DFT results

Calculations on Co₈Pt [I4/mmm] (double counting: fixed, bands: r2scan, kelvin: 600) with r²SCAN+DMFT at 600 K with a fixed double counting yield a change in resistivity ρ on lowering the assumed scattering rate from Γ to Γ/10 of 46 %. With r²SCAN+DMFT at 600 K, we obtain for Y2Ir2O7 [Fd-3m] (double counting: following, bands: r2scan, kelvin: 600) a change in resistivity ρ on lowering the assumed scattering rate from Γ to Γ/10 of 43 % and a κ_el (DMFT, PM phase, T = 600 K) of 2.7 W/mK.